A Ga atom (bonded to 4 O at 1.80 to 1.87 Å) in indium gallium oxide (amorphous, 1 In per 5 Ga) (defect-free, quenched sample 5) was studied in LAK on r2SCAN geometries (remark: such values missed their lab check; a learned potential made the glass), where its gallium-71 quadrupolar coupling C_Q equals -12.6 MHz.
A Ga atom (bonded to 4 O; 3.62 Å from the defect) at an O vacancy (charge 0; the missing O was bonded to 2 Ga and 1 Zn; nearest metals Ga at 1.6 Å, Zn at 1.8 Å, Ga at 2.3 Å, Ga at 2.5 Å and Zn at 3.4 Å) in amorphous Ga-Zn oxide (Ga:Zn = 2:1) was studied in LAK on r2SCAN geometries (remark: such values missed their lab check; a learned potential made the glass), where its gallium-71 quadrupolar coupling C_Q equals 21.1 MHz.
Within LAK on r2SCAN geometries, a Ga atom (bonded to 5 O; to 4 O without the defect; 3.74 Å from the defect) at interstitial H (charge -1; as H on metal; nearest metals Ga at 1.5 Å, Ga at 2.4 Å, Ga at 3.1 Å, Ga at 3.2 Å and Ga at 3.3 Å) in amorphous Ga2O3 (a-Ga2O3) (remark: such values missed their lab check; a learned potential made the glass; usually not the lowest form at this charge) is found to have a gallium-71 quadrupolar coupling C_Q of 18.6 MHz.
Within DFT (r2SCAN), a Ga atom (bonded to 5 O; to 4 O without the defect; 2.50 Å from the defect) at an O vacancy (charge +2; the missing O was bonded to 3 In and 1 Ga; nearest metals In at 2.4 Å, In at 2.5 Å, In at 2.5 Å, Ga at 2.5 Å and Ga at 3.2 Å) in amorphous In-Ga-Zn oxide (In:Ga:Zn = 1:4:1) (remark: such values missed their lab check; a learned potential made the glass; includes a lasting rearrangement of the glass) is found to have a gallium-71 quadrupolar coupling C_Q of 25.3 MHz and a quadrupole asymmetry parameter η of 0.22.
A Ga atom (bonded to 4 O at 1.83 to 1.88 Å) in gallium zinc oxide (amorphous, 5 Ga per 1 Zn) (defect-free, quenched sample 5) was studied in r2SCAN with semicore states (remark: such values missed their lab check; a learned potential made the glass), where its gallium-71 quadrupolar coupling C_Q equals -8.2 MHz.